Q: What does a collision-limit estimate on r2SCAN-D4//PBE0-D3(BJ) give for the gas-phase reaction B(SiH3)3 → B(SiH3)2 + SiH3 (remark: not checked against measurements)?
A: The log10 of an upper bound on the high-pressure rate constant in s⁻¹ at 200 °C is -16.3, the log10 of an upper bound on the high-pressure rate constant in s⁻¹ at 300 °C is -10.2 and the log10 of an upper bound on the high-pressure rate constant in s⁻¹ at 400 °C is -5.9.

Q: What does BEEF-vdW on rev-vdW-DF2 geometries give for an ordered monolayer of the alcohol C10H5F17O (R-OH → RO* + H*, R = 1H,1H,2H,2H-perfluorodecyl, H* on a surface anion) on bare rutile SnO2(110) (1.86 molecules per nm², 2 per cell) (remark: this kind of calculation missed its lab check; sensitive to the slab's thickness; such changes were mostly too negative)?
A: The ΔΦ (vacuum level shift, no band bending) is -0.93 eV.

Task: estimate the RPBE result for a single oxygen atom on the (111) face of rhodium (remark: not checked against measurements).
Answer: E_ads (vs. isolated atom, negative = bound) -4.634 eV

Q: What does r2SCAN meta-GGA give for Zr migration by the vacancy mechanism in ScAl (Pm-3m) (on Sc's site, paired with a vacancy of Sc) (remark: not checked against measurements; the whole cell distorts, so it may depend on the cell's size; activation energies built on it missed their lab check)?
A: The barrier to long-range 3D migration is 1.58 eV and the maximum saddle-point energy of the dopant-moving jumps, with the lowest dopant–vacancy pair as zero is 1.58 eV.

Q: What does r2SCAN with semicore states give for an O atom (bonded to 4 In at 2.17 to 2.40 Å) in amorphous multicomponent oxide with In, Ga and Zn cations in a mole ratio of 10:1:1 (quenched sample no. 7, free of defects) (remark: such values missed their lab check; a learned potential made the glass)?
A: The NQCC C_Q for ¹⁷O is 1.59 MHz.

Task: estimate the r2SCAN-D4/SMD//B3LYP-D4 result for HF2⁻-mediated Si–O bond scission in aqueous SiF3-OSn(OH)3 (a molecular model of tin silicate) (3 extra explicit H2O, [etchant] = 1 M, associative pathway) (remark: this method missed its lab check; another path, with a much lower barrier, may be taken instead; the metal has fewer neighbors than in many solids, so may react far more easily than its film; the metal may hold too few waters; forms with a further bridge, which can be much lower, were left out).
Answer: ΔG‡ at 25 °C (maximum rise in G from the reactants or any prior minimum) 27.2 kJ mol⁻¹ and log10 of the per-bond transition state theory rate in s⁻¹ at 25 °C in 1 M etchant 8.0

Q: What does DD-r2SCAN give for Se on O's site in β-Ga2O3 (C2/m) (on the O site with 3 Ga neighbours at a mean 1.91 Å, net spin 0 μB at charge +2 and 1 μB at charge +1) (remark: one charge is never the lowest (negative U))?
A: The ΔQ (+2/+1) is 5.55 amu^½ Å and the maximum displacement of any atom between the q = +2 and q = +1 geometries is 0.71 Å.

Task: estimate the r2SCAN meta-GGA result for an O atom (bonded to 3 Ga; 2.43 Å from the defect) at an O vacancy holding one H (charge +1; as H on metal; the missing O was bonded to 3 Ga; nearest metals Ga at 1.7 Å, Ga at 2.3 Å, Ga at 2.5 Å, Ga at 2.9 Å and Ga at 3.3 Å) in amorphous Ga-Zn oxide (Ga:Zn = 5:1) (remark: such values missed their lab check; a learned potential made the glass; the sign means little, as η is near 1).
Answer: NQCC C_Q for ¹⁷O 4.90 MHz and quadrupolar asymmetry 0.97

Task: estimate the HISS result for Ba on Hf's site next to interstitial H in monoclinic HfO2 (P21/c) (net spin 0 μB at charge +1 and 1 μB at charge 0) (remark: a lower electronic state was found; one charge is never the lowest (negative U); such values missed their lab check).
Answer: relaxation energy in charge state +1, from the equilibrium geometry of charge state 0 2.81 eV, electron–phonon coupling strength (Huang–Rhys factor) in charge state +1, from the geometry of charge state 0 54, effective phonon frequency ħΩ for charge state +1 in the +1/0 configuration coordinate diagram 50 meV, relaxation energy in charge state 0, from the equilibrium geometry of charge state +1 4.41 eV, electron–phonon coupling strength (Huang–Rhys factor) in charge state 0, from the geometry of charge state +1 130 and effective phonon frequency ħΩ for charge state 0 in the +1/0 configuration coordinate diagram 32 meV

Q: What does DD-PBE0 on HSE06 geometries give for Be on B's site next to a vacancy of N in BN (F-43m) (charge +1, spin 1/2, about C3v symmetry, nucleus: B with 3 N at 1.49 Å, with the most spin, mean of 3 alike)?
A: The isotropic ¹¹B hyperfine coupling constant is 14.9 MHz, the A_dip(¹¹B) (A∥ = A_iso + 2A_dip) is 11.1 MHz, the nuclear quadrupole coupling constant of ¹¹B is 3.47 MHz and the N↑ − N↓ in the atom's Voronoi cell is 0.196 electrons.

Task: estimate the PBEsol ΔSCF on HSE06 geometries result for a Si atom (bonded to 1 F at 1.61 Å, 2 O at 1.63 Å and 1 Si at 2.32 Å; bonded to the added F; 1.3 Å into the amorphous SiO2 from the interface) at a Si dangling bond (backed by two O and one Si) with added F (charge 0; 1.6 Å into the amorphous SiO2 from the interface) in a stack of SiO2/Si(111) (remark: atoms' shifts narrowly missed their lab check; one small model of the interface; the frozen core made Si's shifts 12% too large in test molecules).
Answer: ΔBE (Si 2p, same atom, with defect minus without) 0.92 eV, initial-state component of the Si 2p CLS vs. the same atom in the defect-free cell 0.77 eV and final-state (screening) contribution to the Si 2p binding energy shift relative to the same atom in the defect-free structure 0.15 eV

Task: estimate the r2SCAN-D4/SMD//B3LYP-D4 with 12 explicit outer waters result for the reaction [Cu(H2O)6]²⁺ + C6H18N4 ⇌ [Cu(C6H18N4)(H2O)]²⁺ + 5 H2O in aqueous solution (ligand, in any protonation state: triethylenetetramine) (remark: the same calculation in ωB97M-V/SMD missed its lab check; the method's mean absolute error on like measurements is 2.9 log units).
Answer: log10 of the complex formation constant at 25 °C 27.3

Q: What does r2SCAN meta-GGA give for hydrogen at an interstitial site in cubic Y2O3 (Ia-3) (spin-polarized, total moment 1 μB at charge state 0 and 0 μB at charge state -1, not the lowest-energy structure but a metastable one at charge state 0) (remark: one charge is never the lowest (negative U); from an extrapolated curve; such barriers missed their lab check, and real ones can be far lower)?
A: The nonradiative electron capture barrier in the Marcus approximation, charge state 0 before capture is 1.10 eV.

Task: estimate the optB86b-vdW on r2SCAN geometries result for Y on Cu's site in Cu (Fm-3m) (remark: not checked against measurements).
Answer: dissolution energy of Y, referenced to bulk Y 0.57 eV

Task: estimate the HSE06 ΔSCF on r2SCAN+rVV10 geometries result for a surface Zr atom (bonded to 6 O, and to Cl of the adsorbate; 0.8 Å below the adsorbate-free surface's top heavy atom; one of 3 alike) beside the adsorbed product of the step SiCl3* → SiCl2* + Cl* (earlier: Si2Cl6 dissociates at its bond to SiCl3; SiCl3 = trichlorosilyl) on pristine monoclinic ZrO2(-111) (0.75 nm⁻² coverage) (remark: its lab check passed, but had no case like this; the product may have lower forms; less sure for a transition metal in a compound).
Answer: Zr 3d5/2 CLS relative to the substrate component -0.12 eV

Task: estimate the harmonic transition-state theory on RPBE//rev-vdW-DF2 result for the reaction Ti(C6H6)2* → Ti(C6H6)* + C6H6* on Si-terminated C54-TiSi2(111) precovered with 8.8 Cl per nm² (surface cell area 1.82 nm²) (remark: the layer has a lower arrangement that the search missed; the barrier may be far too high, as the path may not begin at the reactant's lowest pose; the surface itself rearranges; the layer rearranges into a higher form than its reference, and a lower one may exist; may include a further rebuilding of the surface; any barrier to entering the layer is left out; DFT didn't follow the whole path; may be too fast, as any rise to the separated fragments isn't counted).
Answer: base-10 logarithm of the reaction probability per incident gas molecule at 300 °C, if not blocked by the layer -9.4

Q: What does r2SCAN meta-GGA give for ZnTe (F-43m) with As on 3.12% of the Te sites (5.6×10²⁰ cm⁻³) (periodic array of neutral dopants, at the undoped r2SCAN+rVV10 lattice, no spin-orbit coupling) (remark: not checked against measurements)?
A: The hole–dopant scattering potential (rms matrix element × cell volume) for states 0.52 Å⁻¹ apart and 0.21 eV from the band edge is 51 eV Å³.

Q: What does detailed balance with unit sticking on r2SCAN+rVV10//rev-vdW-DF2 give for AlCl2I on Al-terminated NiAl(100) (remark: the same calculation in rev-vdW-DF2 missed its lab check on binding energies; some starts fell apart, so it may be short-lived)?
A: The log₁₀ of the desorption rate coefficient in s⁻¹ at 200 °C is -14.8, the log₁₀ of the desorption rate coefficient in s⁻¹ at 300 °C is -9.3 and the log₁₀ of the desorption rate coefficient in s⁻¹ at 400 °C is -5.5.

Q: What does RPBE//rev-vdW-DF2 give for the reaction Ir(EtCp)(cod)* → Ir(cyclo[C(CHCH3)CHCHCHCH])(cod)* + H* on Ir(211) precovered with 7.7 NH per nm² (1.82 nm² cell, cod: 1,5-cyclooctadiene) (remark: the clean surface was searched harder than the layer; it binds differently on the clean surface)?
A: The E_TS(covered) − E_TS(clean), both relative to the gas phase is 1.99 eV.

Q: What does ωB97X-D3(BJ) give for the gas-phase silylation RuCl4 + SiHCl3 → Ru(SiCl3)Cl3 + HCl (remark: a ground state's spin is unsure)?
A: The singlet TS entropy relative to isolated reactants (T = 298 K, p = 1 bar) is -169.4 J/(mol K) and the ZPVE term in the enthalpy barrier for the singlet channel with respect to infinitely separated reactants is -1.4 kJ mol⁻¹.

Task: estimate the HSE06 hybrid DFT result for F on Te's site in zinc-blende CdTe (F-43m) (in its lowest form at each charge) (remark: not checked against measurements).
Answer: relaxation volume in charge state -1 with the Fermi level at the valence band maximum -33.5 Å^3, relaxation volume in charge state -1 with the Fermi level at the conduction band minimum -47.3 Å^3, lower bound over defect orientations of the formation energy change per unit tensile biaxial strain in the (001) plane, charge -1, Fermi level at VBM 26 meV/%, max. slope of formation energy vs. (001) biaxial tensile strain across orientational variants of the defect, q = -1, E_F = VBM 123 meV/%, minimum ∂E_form/∂ε over orientations, uniaxial tension along [110] with lateral relaxation, charge state -1, Fermi level at E_v 13 meV/% and max. dE_f/dε over orientations (uniaxial stress ∥ [110], tensile ε > 0, q = -1, E_F = E_VBM) 69 meV/%

Q: What does r2SCAN on HSE06 geometries give for mercury on a lattice site in C (Fd-3m) (charge -1, spin 1/2, about C3v symmetry, nucleus: C with 4 C at 1.52 to 1.54 Å, 3.67 Å from the atom with the most spin, mean of 3 alike) (remark: in a test radical the isotropic part was over 25% off the all-electron value)?
A: The isotropic ¹³C hyperfine coupling constant is 7.41 MHz and the b(¹³C) (where A∥ = a + 2b) is 1.28 MHz.

Task: estimate the optB88-vdW//rev-vdW-DF2 result for the reaction Mo(N(CH3)2)4(g) + 4 N2H4(g) → Mo(s) + 8 HCN(g) + 16 H2(g) + 2 N2(g) (remark: this method missed its lab check, putting depositions too far uphill).
Answer: ΔE_el for the reaction 11.50 eV, ΔG_rxn (200 °C, each gas at 1 bar) -6.00 eV, ΔG_rxn (300 °C, each gas at 1 bar) -8.81 eV and ΔG_rxn (400 °C, each gas at 1 bar) -11.66 eV

Task: estimate the HSE06 hybrid DFT result for V_O near the HfO2/GaAs(110) interface (3.2 Å deep in a-HfO2 from interface 1 (top (110) surface of GaAs), 4-fold Hf-coordinated site) (remark: one site in one model).
Answer: net spin polarization N↑ − N↓ in charge state +2 0.00 μB and shortest Hf···Hf separation across the vacancy, charge state +2 3.75 Å